First-principles data

crystal  space group  theory  calculated bandgap [eV]
InTiAs₂  P3m1, trigonal  HSE03  0.0
TaVO₅  Pm, monoclinic  DFT-PBE  0.9